DFT results

Task: estimate the PBEsol on rescaled r2SCAN geometries (VASP) result for Tl on Si's site at the single Shockley stacking fault (3,1) on (0001) in SiC [P63mc] (4H polytype, Zhdanov numbers counted towards the Si face, charge -1) (remark: not checked against measurements; uncertain by about 0.005 eV from the potential step across the fault).
Answer: segregation energy (on the site nearest the fault plane, negative if bound, from the bulk's hexagonal site, from the side of the polar fault on which the guest's energy is lower) 0.014 eV and segregation energy (on the lowest site near the fault, negative if bound, from the bulk's hexagonal site, from the side of the polar fault on which the guest's energy is lower) -0.069 eV

Q: What does RPBE + a Boltzmann size-effect model give for Al2Y [Fd-3m] (averaged over orientations, single crystal with fully diffuse surfaces) (remark: not checked against measurements; its bulk resistivity comes from a calculation that missed its lab check)?
A: The 295 K resistivity of a square nanowire, 5 nm × 5 nm cross-section is 67.9 micro-ohm cm, the 295 K resistivity of a square nanowire, 10 nm × 10 nm cross-section is 49.3 micro-ohm cm, the 295 K resistivity of a square nanowire, 20 nm × 20 nm cross-section is 40.0 micro-ohm cm and the 295 K resistivity of a square nanowire, 50 nm × 50 nm cross-section is 34.6 micro-ohm cm.

Q: What does optB88-vdW//rev-vdW-DF2 give for NH on Rh(111) (surface cell area 1.01 nm²) (remark: the surface itself rearranges)?
A: The mean energy of formation per adsorbate from NH3(g) and H2(g) at 11.9 per nm² is 0.48 eV and the mean energy of formation per adsorbate from NH3(g) and H2(g) at 12.9 per nm² is 0.57 eV.

Q: What does ωB97X-D3(BJ) give for gaseous Co(CO)4 (name: tetracarbonylcobalt)?
A: The ZPE correction is 0.870 eV.

Task: estimate the DLPNO-CCSD(T)/CBS//B3LYP-D4 plus ωB97M-V/SMD solvation result for Si–H oxidation in SiH2(GeH3)–H (SiGe cluster model) by H2O2(aq) (with 3 extra water molecules treated explicitly, 1 mol L⁻¹ etchant, oxidation via a multistep mechanism) (remark: this method missed its lab check).
Answer: Gibbs energy change ΔG for forming the prereaction complex from the separated reactants at 25 °C 30.7 kJ mol⁻¹, Gibbs free energy of the intermediate (adduct) relative to the separated reactants at 25 °C 118.3 kJ mol⁻¹, ΔG‡ of TS2 measured from the separated reactants at 25 °C (H–O formation with Si–H and O–O scission) 140.9 kJ mol⁻¹ and Gibbs free energy change from the separated reactants to the product complex at 25 °C -399.6 kJ mol⁻¹

Task: estimate the RPBE result for Cl substituting for Al at the Σ5 (310)[001] symmetric tilt grain boundary in CsCl-type NiAl (one solute atom per 0.78 nm²) (remark: not checked against measurements; the solute relaxes over 1 Å off that site).
Answer: minimum segregation energy over all sites, relative to a substitutional site in bulk NiAl (negative if bound) -1.83 eV

Task: estimate the DD-PBE0 result for two H sitting in one O vacancy of amorphous In-Ga-Zn oxide having In:Ga:Zn = 2:1:3 (Fermi level at the conduction-band minimum, relative to ½O2 and ½H2) (remark: a learned potential made the glass; not checked against measurements).
Answer: root-mean-square deviation of the formation energy from its site average, charge +2 0.55 eV and root-mean-square deviation of the formation energy from its site average, charge 0 0.50 eV

Q: What does B2GP-PLYP-D3(BJ)//ωB97X-D3(BJ) give for OsOCl2 → OsCl2 + O (gas phase) (remark: not checked against measurements)?
A: The dissociation energy at 0 K is 6.01 eV.

Task: estimate the HSE result for an nitrogen vacancy in a TaN(001)/a-Al2O3/TaN(001) electrode stack (at a depth of 4.4 Å into the electrode from interface 1, bonded to 6 Ta, 8.0×10¹³ cm⁻²) (remark: one site in one model; includes a wider rearrangement of the stack; only its sign was checked against measurements).
Answer: ΔΦe, positive for increasing effective work function 0.05 eV

Q: What does scalar-relativistic r2SCAN give for a pair of neutral Na and Mo atoms in vacuum (most stable electronic state found)?
A: The ε_HOMO(R = 0.2 Å) is -3.93 eV, the ε_HOMO(R = 0.25 Å) is -3.09 eV, the ε_HOMO(R = 0.3 Å) is -2.13 eV, the ε_HOMO(R = 0.35 Å) is -2.28 eV, the ε_HOMO(R = 0.4 Å) is -3.62 eV and the ε_HOMO(R = 0.45 Å) is -3.87 eV.

Q: What does ωB97X-D3(BJ) give for the BCl3···CH3OH precursor complex on the gas-phase protolysis pathway to BCl2OCH3 + HCl (S = 0)?
A: The r(B–Cl) of the scissile bond is 1.82 Å, the B-Cl MBO (bond broken on reaction) is 1.19, the r(H–O) of the scissile bond is 0.97 Å, the H-O MBO (bond broken on reaction) is 0.91, the B–O distance (bond formed in the reaction) is 1.62 Å and the B–O Mayer BO (bond made in the reaction) is 0.69.

Q: What does HSE give for a complex of a carbon-for-oxygen substitution and an oxygen monovacancy in ferroelectric orthorhombic hafnia (charge -1, spin 1/2, on the O site with 3 Hf at a mean 2.10 Å and the O site with 4 Hf at a mean 2.18 Å, about C1 symmetry, nucleus: O with 3 Hf at 2.06 to 2.16 Å, 2.09 Å from the atom with the most spin) (remark: this charge is never the stable one; the electron may be partly the host's own)?
A: The ¹⁷O hyperfine coupling (Axx + Ayy + Azz)/3 is -10.1 MHz, the oxygen-17 anisotropic hyperfine constant b, defined by A∥ = a + 2b is -2.78 MHz, the eQV_zz/h at the ¹⁷O nucleus is 1.33 MHz, the asymmetry parameter η is 0.55, the N↑ − N↓ in the atom's Voronoi cell is 0.043 electrons and the site-projected net spin of s character (PAW sphere) is 0.001 electrons.

Q: What does ωB97M-V//ωB97X-D3(BJ) give for the gas-phase dissociative electron attachment e⁻ + AsHEt → AsEt + H⁻ (remark: not checked against measurements)?
A: The thermodynamic threshold (T = 0 K) is 2.15 eV.

Q: What does harmonic transition-state theory on r2SCAN+rVV10//rev-vdW-DF2 give for the dissociation of adsorbed SiClI3 into adsorbed SiClI2 and I on the Co/Si-terminated CoSi(100) surface (remark: the same calculation in rev-vdW-DF2 missed its lab check on barriers; the slab's lower magnetic state isn't used)?
A: The 300 °C reverse rate constant per site at unit coverages, log10(k/s⁻¹) is 6.3 and the log10 of the reaction probability per incident gas molecule at 300 °C is 0.0.

Task: estimate the optB88-vdW//rev-vdW-DF2 result for the surface reaction SiCl2N(C(CH3)(NCH(CH3)2))(CH(CH3)2)(ads) → SiClN(C(CH3)(NCH(CH3)2))(CH(CH3)2)(ads) + Cl(ads) on δ-Ni2Si(100) with Ni termination (lattice parameters b < a < c) (remark: not checked against measurements).
Answer: ΔE_rxn (species adsorbed separately) -0.35 eV

Task: estimate the ωB97M-V//ωB97X-D3(BJ) result for gaseous NiH(acac)⁺ (doublet, cation of: (acetylacetonato)hydridonickel).
Answer: electronic energy of the quartet relative to the doublet 0.16 eV

Q: What does PBE0-D3(BJ)//ωB97X-D3(BJ) give for dissociative electron attachment to gas-phase GeCl3(OAc) forming OAc⁻ and GeCl3 (remark: not checked against measurements)?
A: The thermodynamic threshold (T = 0 K) is 0.48 eV.

Q: What does scalar-relativistic r2SCAN give for an isolated pair of neutral K and Bi atoms (lowest electronic state found, the interaction energy over the bare nuclei's repulsion) (remark: not checked against measurements)?
A: The screening function of the repulsive pair potential at 0.7 Å is 0.0232, the screening function of the repulsive pair potential at 0.8 Å is 0.0164, the screening function of the repulsive pair potential at 0.9 Å is 0.0119 and the screening function of the repulsive pair potential at 1 Å is 0.00882.

Task: estimate the optB88-vdW//rev-vdW-DF2 result for the reaction HI* → H* + I* on Ni/Si-terminated NiSi(010) (axes b < a < c) (remark: the same calculation in rev-vdW-DF2 missed its lab check; no saddle was found on the path).
Answer: maximum energy along the proposed reaction path, relative to the adsorbed reactant 0.04 eV and maximum energy along the proposed reaction path, relative to the gas-phase reactant -0.40 eV

Q: What does LAK on r2SCAN geometries give for an O atom (bonded to 2 In and 1 Ga; 3.15 Å from the defect) at an O vacancy (charge +2; the missing O was bonded to 1 In, 1 Ga and 1 Zn; nearest metals In at 2.3 Å, Zn at 2.4 Å, Ga at 2.8 Å, In at 3.1 Å and Ga at 3.4 Å) in low-density non-crystalline InGaZnO4 (mass density 5.24 g/cm³) (remark: such values missed their lab check; a learned potential made the glass)?
A: The C_Q(¹⁷O) is 4.35 MHz.

Q: What does r²SCAN give for ruthenium metal [P63/mmc, no. 194] (uniaxial strain ⊥ (0001), zero transverse strain) (remark: past the first instability in r2SCAN)?
A: The in-plane normal stress σ_[2-1-10] at σ_max (+ for tension) is 18.1 GPa, the in-plane normal stress perpendicular to [2-1-10] at maximum stress (tension positive) is 18.1 GPa, the smallest ruthenium–ruthenium separation at maximum stress between atoms that were neighbours at zero strain is 2.7 Å and the longest Ru–Ru bond length at peak stress (bonds as defined in the unstrained crystal) is 2.96 Å.

Task: estimate the r²SCAN result for a complex of interstitial hydrogen and interstitial hydrogen in 2H-tungsten diselenide (2H polytype, at the measured lattice, charge 0, Ci but nearly C2h symmetry, local vibrational mode: the 5th highest of 5, a hindered rotation of H2, far from harmonic).
Answer: mode kinetic energy fraction on one of the two defect H atoms 0.50, fractional contribution to the mode's kinetic energy from the defect's other hydrogen atom 0.50 and angle of the mode eigenvector to the crystallographic c axis at one of the defect's two hydrogen atoms 9 degrees

Task: estimate the r2SCAN-D4//ωB97X-D3(BJ) result for gaseous MoCl5(SMe2) (name: pentachloro(dimethyl sulfide)molybdenum) (remark: not checked against measurements).
Answer: ionization energy without geometry relaxation 8.22 eV, EA_v 3.23 eV, EA_ad 3.58 eV and anion VDE 3.62 eV

Task: estimate the LAK on r2SCAN geometries result for Bi-doped Si3Ge (P-4m2, 6.25% of Ge sites substituted, 7.5×10²⁰ cm⁻³) (ordered alloy, neutral dopants in a periodic supercell, undoped r2SCAN lattice parameters, without SOC) (remark: the same calculation in HSE06 missed its lab check).
Answer: computed change in Eg with doping (host-like valence edge to host-like conduction edge) -0.198 eV

Task: estimate the r²SCAN result for an In atom (bonded to 5 O; 3.57 Å from the defect) at an O vacancy holding one H (charge +1; as H on metal; the missing O was bonded to 3 In; nearest metals In at 2.0 Å, In at 2.1 Å, In at 2.2 Å, In at 3.7 Å and In at 3.7 Å) in In-Ga-O in the amorphous phase (In:Ga at. ratio 3:1) (remark: not checked against measurements; a learned potential made the glass; without the cell's charged background, about 0.2 eV higher per unit of positive charge; with the core hole its sign may differ).
Answer: initial-state indium 1s core-electron binding energy minus its mean value in the film without defects -0.06 eV and defect-induced initial-state shift in the In 1s binding energy of the same atom 0.16 eV

Task: estimate the PBE0-D3(BJ)//ωB97X-D3(BJ) result for the vapor-phase conversion of TaCl5 to Ta((CH3)3CNH)Cl4 by protonolysis with (CH3)3CNH2 (byproduct HCl) (remark: the same calculation in ωB97M-V missed its lab check on transition metals' reaction enthalpies).
Answer: heat of reaction ΔH at 298 K 16.2 kJ mol⁻¹

Q: What does r2SCAN+rVV10 give for an anatase TiO2 supercell of 8 formula units with 1 O replaced by N and 1 H added interstitially (energetically most favorable arrangement found, no external stress, Cm space group, axes of the anatase parent cell with a ≤ b) (remark: not checked against measurements; includes local shifts around the defects)?
A: The average a-axis polar displacement of titanium atoms is 0.021 Å, the average b-axis polar displacement of titanium atoms is 0.000 Å, the site-averaged Ti polar displacement δc is 0.004 Å and the P_ionic from formal oxidation states is 3.8 μC/cm2.

Task: estimate the rev-vdW-DF2 result for Mo(NH3)Br3 adsorbed on the Mo/N-terminated (001) surface of β-Mo2N (remark: this method missed its lab check; some starts fell apart, so it may be short-lived).
Answer: ΔEf [Mo(s), HBr(g), NH3(g), H2(g) reference] -5.55 eV

Q: What does ωB97X-D3(BJ) give for gaseous RuCl(NH2) (name: amidochlororuthenium)?
A: The ZPE correction is 0.679 eV, the lowest harmonic vibrational frequency is 67 cm-1 and the harmonic wavenumber of the highest-frequency mode is 3665 cm-1.

Task: estimate the transition-state theory on HSE06-D3(BJ)//r2SCAN+rVV10 result for the reaction MoF6 → MoF5* + F* at a full inhibitor layer of butylphosphonic acid (bound by BuPO3H2 + OH* → PC4H10O3* + H2O; 5.4 per nm²), less one molecule per cell, on OH-terminated amorphous Al2O3 (7.2 OH nm⁻²) (1.11 nm² supercell, gas pressure 10 Pa) (remark: not checked against measurements; a higher saddle may lie on the way; an unconfirmed saddle; one patch of a glass that a learned potential made; the reference layer relaxed to a lower form; the slab has a lower form; with estimated vibrations).
Answer: log10 of the forward rate constant from the adsorbed state (s⁻¹) at 400 °C 0.2

Q: What does optB88-vdW//r2SCAN+rVV10 give for the reaction Mo(CO)6 → Mo(CO)5* + CO on NH2/OH/NH-terminated amorphous Si2N2O (1.7, 3.4 and 3.4 groups/nm², respectively) (1.18 nm² supercell) (remark: r2SCAN+rVV10 missed its lab check on barriers; its edge-sharing tetrahedra may be unusually reactive; one patch of a glass that a learned potential made; the slab has a lower form)?
A: The ETS − EIS, with the adsorbed state as initial state (IS) is 1.16 eV and the ETS relative to the separated reactants is 0.42 eV.

Q: What does HSE give for interstitial F in amorphous In-Ga-Zn-O with an In:Ga:Zn atomic ratio of 1:4:1 (fluoride site at q = -1, bond lengths F–Ga 1.95 Å, F–In 2.33 and 2.38 Å, Fermi level at the CBM, relative to ½F2) (remark: a learned potential made the glass; not checked against measurements; one site in one model)?
A: The E_f (q = -1) is -3.74 eV.